## Ti3Nb2VGeSi2 (space group Amm2)
HSE06 hybrid DFT results
density of states within about 0.2 eV of the Fermi level: 0.491 states/eV per atom